According to LDA, wurtzite GaN with Sc on 16.7% of the cation sites ((0001) film at -1% biaxial strain, one quasi-random Ga40Sc8N48 cell, lowest unconstrained path found for polarization reversal in 48 formula units) (remark: not checked against measurements) has an energy barrier to polarisation reversal, ΔEb of 109.5 meV per formula unit.